Computed values

## 4H-SnS₂, Ti_Sn
the study of a defect (r2SCAN+rVV10, against HSE06's band edges) results
defect's formation energy in mid-gap, under the growth that favours it: 0.68 eV